- Fe₂CoB₂(201) (P4/mbm): RPBE (remark: on (201), next to Co and Fe) RPBE energy of H₂S fragments coadsorbed on neighboring sites -1.72 eV
- PrPd2Al (Pnma), (101) surface: RPBE (remark: on (101), next to Pd and Pr) RPBE energy of H₂S fragments coadsorbed on neighboring sites -1.55 eV